Simulation summary

a 6-atom W cluster on bare hexagonal La2O3(0001) (lowest flat-lying form) was studied in r2SCAN+rVV10 (remark: the flat form isn't level), where its shortest W-W distance within the cluster equals 2.31 Å, its shortest distance to a surface O atom equals 2.00 Å, its net Bader charge on the cluster equals 1.03 e, its net Hirshfeld spin moment on the cluster equals 0.0 μB and its adhesion energy against the free cluster frozen in this shape (positive if bound) equals 10.39 eV.
Within harmonic transition-state theory on RPBE//rev-vdW-DF2, the reaction Rh(EtCp)(chd)* → Rh(EtCp)* + chd* on Rh(211) precovered with 7.9 O per nm² (1.78 nm² cell, chd: 1,3-cyclohexadiene) (remark: the layer rearranges into a higher form than its reference, and a lower one may exist; may be too fast, as any rise to the separated fragments isn't counted) is found to have a log10 of the reaction probability per collision from the gas (300 °C, if the layer doesn't block it) of -21.9.